DFT results

In3Al2AsN2P2 (#8) by DFT-r2SCAN → energy of formation -0.41 eV per atom
YAlWO6 (#149) by DFT-HSE06 → calculated band gap 4.54 eV
orthorhombic CsSnBr3 (#62) by DFT-PBEsol → mean electronic relative permittivity 4.308, long-wavelength refractive index (mean over directions) 2.076
V4RhAu3 (I4/mmm), on the lattice of Ta4RhAu3 by DFT-r2SCAN (remark: doubtful: the cells may be in different spin or electronic states, so their differences needn't come from the stated change; without LO-TO splitting) → top optical phonon 214 cm⁻¹
β-Si3N4 (#176), at a pressure of 9 GPa by DFT-r2SCAN → change in volume -3.269 %
Hf2Zr2SeS4Te3 (#6) by rVV10 → density of states within about 0.4 eV of the Fermi level 0.195 states/eV per atom, highest zone-centre vibration of the computed cell 296.1 cm⁻¹
LiNb3O8 (#8) by DFT-PBEsol → shear modulus (Hill average) 47.27 GPa, Young's modulus (Hill average) 125.6 GPa, Poisson's ratio (Hill average) 0.328, longitudinal speed of sound in a polycrystal 6.536 km/s, transverse speed of sound in a polycrystal 3.306 km/s, elastic Debye temperature 466.5 K
gamma-GeTe (Pnma), +2% biaxial strain in the (001) plane by rVV10 → calculated smallest direct gap 0.790 eV
ordered Ta0.5Nb1.5Ru3 (#38) by PET-OMat-S (machine-learned potential) → bulk modulus 218 GPa
Pb3MgS2Se2 (#166) by optB86b-vdW → calculated smallest direct gap 0.639 eV
Hg2Zn5S4Se3 (#160) by Stillinger-Weber (force field) → bulk modulus 75 GPa
NbO2 (#160) by HSE06+D3(BJ) → density of states within about 0.2 eV of the Fermi level 0.586 states/eV per atom, mean Fermi velocity 2.805 10⁵ m/s